crystal & symmetry & system & method & result \\
\hline
monoclinic In$_3$GaAs$_3$Sb & Pm, No. 6 & uniaxial strain ε = +0.75% along [001] & r²SCAN & strain energy 0.399 meV/atom; σ$_{uniaxial}$ (tensile > 0) 0.597 GPa \\
Ag2CdGeSeTe3 & Cm & +1% uniaxial strain along [100] & vdW-DF-C09 & strain energy 0.335 meV/atom; σ$_{uniaxial}$ (tensile > 0) 0.324 GPa \\
Ag2CdSiS4 & Pmn21 & +3.6% shear strain between [010] and [100] & r²SCAN & strain energy 1.241 meV/atom; shear stress 0.496 GPa \\
zinc-blende SiGe & - & +2.4% (110) biaxial strain, out-of-plane dimension fixed & PET-MAD-S 1.6 (machine-learned potential) & strain energy 13.95 meV/atom; average in-plane stress (σ$_{xx}$ + σ$_{yy}$)/2 (tensile > 0) 4.162 GPa \\
Pb2CdS3 & Immm & +4.5% biaxial strain in the (001) plane & optB88-vdW & strain energy 30.26 meV/atom; average in-plane stress (σ$_{xx}$ + σ$_{yy}$)/2 (tensile > 0) 4.232 GPa \\
thortveitite (Sc2Si2O7) & C2/m & +2.4% biaxial strain in the (001) plane, other dimensions held & MS1 & strain energy 14.13 meV/atom; average in-plane stress (σ$_{xx}$ + σ$_{yy}$)/2 (tensile > 0) 8.328 GPa \\
rhombohedral BSiPN$_4$ & R3, No. 146 & +1.5% isotropic strain within the (10$\bar{1}$0) plane & r²SCAN & strain energy 7.819 meV/atom; average in-plane stress (σ$_{xx}$ + σ$_{yy}$)/2 (tensile > 0) 7.019 GPa \\
hexagonal lanthanum oxide & P$\bar{3}$m1, No. 164 & uniaxial strain ε = +3% along [11$\bar{2}$0] & PBEsol+D3(BJ) & strain energy 4.491 meV/atom; σ$_{uniaxial}$ (tensile > 0) 3.183 GPa \\
orthorhombic ScSbO$_4$ & Cmmm, No. 65 & -3% isotropic strain within the (010) plane & r²SCAN & strain energy 44.50 meV/atom; average in-plane stress (σ$_{xx}$ + σ$_{yy}$)/2 (tensile > 0) -20.86 GPa \\
trigonal Ga$_3$AlN$_2$P$_2$ & P3m1, No. 156 & uniaxial ε_[11$\bar{2}$0] = +1.5%, ε$_⊥$ = 0 & PET-OMat-S (machine-learned potential) & strain energy 1.717 meV/atom; σ$_{uniaxial}$ (tensile > 0) 2.312 GPa \\
tetragonal SrTiO3 & I4/mcm & +2% uniaxial strain along [100], other dimensions held & r²SCAN & strain energy 4.786 meV/atom; σ$_{uniaxial}$ (tensile > 0) 6.379 GPa \\
RbK2NaBr4 & P2/m & +3% biaxial strain in the (001) plane, other dimensions held & GGA-PBEsol & strain energy 6.276 meV/atom; average in-plane stress (σ$_{xx}$ + σ$_{yy}$)/2 (tensile > 0) 0.915 GPa \\
SrZrN2 & R-3m & +3.6% biaxial strain in the (0001) plane & MACE-MPA-0 (machine-learned potential) & strain energy 38.02 meV/atom; average in-plane stress (σ$_{xx}$ + σ$_{yy}$)/2 (tensile > 0) 10.67 GPa \\
cubic Mg$_6$TiO$_8$ & Fm$\bar{3}$m, No. 225 & uniaxial strain ε = -1.5% along [001] & r2SCAN+rVV10 & strain energy 1.781 meV/atom; σ$_{uniaxial}$ (tensile > 0) -3.684 GPa \\
triclinic Al$_3$GaO$_4$ & P1, No. 1 & uniaxial strain ε = +1.2% along [001] & GGA-PBEsol & strain energy 0.841 meV/atom; σ$_{uniaxial}$ (tensile > 0) 1.505 GPa \\
montroydite (mercuric oxide) & - & shear strain of +2.25% between the [100] and [001] directions & rVV10 & strain energy 0.225 meV/atom; shear stress 0.188 GPa \\
rhombohedral GePTe$_3$ & R$\bar{3}$, No. 148 & -3% isotropic strain within the (0001) plane & rVV10 & strain energy 12.01 meV/atom; average in-plane stress (σ$_{xx}$ + σ$_{yy}$)/2 (tensile > 0) -2.086 GPa \\
cubic silver tetracyanoborate & P$\bar{4}$3m, No. 215 & uniaxial ε_[111] = +2.25%, ε$_⊥$ = 0 & PET-MAD-S 1.6+D3(BJ) (machine-learned potential) & strain energy 1.488 meV/atom; σ$_{uniaxial}$ (tensile > 0) 1.180 GPa \\
monoclinic Ta$_4$NiIr$_7$ & C2/m, No. 12 & +2% isotropic strain within the (001) plane & PET-OMat-S (machine-learned potential) & strain energy 17.15 meV/atom; average in-plane stress (σ$_{xx}$ + σ$_{yy}$)/2 (tensile > 0) 8.512 GPa \\
WZ indium phosphide & - & uniaxial ε_[1$\bar{1}$00] = +1.5%, ε$_⊥$ = 0 & GGA-PBEsol & strain energy 1.783 meV/atom; σ$_{uniaxial}$ (tensile > 0) 1.653 GPa \\
trigonal MgCdSnS$_3$ & P3m1, No. 156 & +1% (11$\bar{2}$0) biaxial strain, out-of-plane dimension fixed & DFT-LDA & strain energy 2.051 meV/atom; average in-plane stress (σ$_{xx}$ + σ$_{yy}$)/2 (tensile > 0) 1.685 GPa \\
Ag2ScBO4 & I-4 & +3.6% shear strain between [100] and [001] & r²SCAN & strain energy 0.824 meV/atom; shear stress 0.690 GPa \\
tetragonal B$_3$N$_2$P & I$\bar{4}$m2, No. 119 & uniaxial strain ε = -0.8% along [110] & GGA-PBEsol & strain energy 0.767 meV/atom; σ$_{uniaxial}$ (tensile > 0) -3.925 GPa \\
hexagonal Hf$_5$TiS$_6$ & P$\bar{6}$2m, No. 189 & +2% isotropic strain within the (0001) plane & PET-OMAD-S (machine-learned potential) & strain energy 10.81 meV/atom; average in-plane stress (σ$_{xx}$ + σ$_{yy}$)/2 (tensile > 0) 5.088 GPa \\